At the r2SCAN, against HSE06's band edges level, Cr_Sn in rutile SnO2 (space group P42/mnm) shows an EC − ED of 1.68 eV, an acceptor ionization energy of 2.20 eV, a trap depth of the deepest defect level, relative to the nearest band edge of 1.15 eV, a defect luminescence band maximum of 0.99 eV and a classical energy barrier to non-radiative capture at the defect of 0.36 eV.